SnAu5 (space group No. 155), (0001) plane strained biaxially by -0.75% by GGA-PBEsol (remark: doubtful: the k-mesh, or the interpolation on it, may be too coarse) → energy relative to the unstrained structure 1.295 meV/atom, mean in-plane stress (negative in compression) -1.604 GPa
Ir5Ru (space group No. 12), uniaxial strain ε = -3.6% along [001] by LDA → mean atomic volume 13.6 Å³ per atom
Sn2CGe (space group P-4m2) by PBE+D3(BJ) (remark: without LO-TO splitting) → highest phonon wavenumber at q = 0 (without LO–TO splitting) 459 1/cm
TiZrCaBaO6 (space group No. 216) by GGA-PBE → mean atomic volume 13.4 Å³ per atom